yttrium tin germanide Y8SnGe5 in I-4, No. 82 | r2SCAN | formation energy per atom -1.0 eV per atom
intermetallic Ca3Pd8Bi in R3m, No. 160 | r2SCAN | formation energy per atom -0.6 eV per atom
Lu6Co2Ga in Immm | r2SCAN | formation energy per atom -0.3 eV per atom
titanium tantalum telluride Ti3TaTe8 in R-3m, No. 166 | r2SCAN+rVV10 | formation energy per atom -0.7 eV per atom
BiPtCr2O8 in Cmmm | r2SCAN+U | formation energy per atom -1.5 eV per atom
La3O4At in P4/mmm, No. 123 | r2SCAN | formation energy per atom -3.4 eV per atom
Sc3O2Se2 in C2/m, No. 12 | r2SCAN | formation energy per atom -2.8 eV per atom
cobalt gallium germanide Co5Ga3Ge2 in Cmcm, No. 63 | r2SCAN | formation energy per atom -0.1 eV per atom
EuGaTeO6 in P-31c | r2SCAN | formation energy per atom -2.0 eV per atom
Ba2CeMg2Bi4 in C2/m | r2SCAN+rVV10 | formation energy per atom -0.9 eV per atom
Au2ZnIn2 in Pmmn | r2SCAN | formation energy per atom -0.2 eV per atom
Ba4BiAsO in Cmcm | r2SCAN+rVV10 | formation energy per atom -1.8 eV per atom